DFT results

| Compound | System | Theory | Remark | Solution energy (taking up monoclinic HfO2 and giving off monoclinic ZrO2) [eV per Hf] | Absolute difference in vacuum-level step between the doped and undoped films [eV] |
|---|---|---|---|---|---|
| a free-standing (001) film of 6 cation layers cut from monoclinic (P21/c) ZrO2 | 2×1 cell, bare, doped with 1 Hf for Zr per 54 Å² cell, dopants in the middle layers | r²SCAN+rVV10 | not checked against measurements | 0.024 | 0.01 |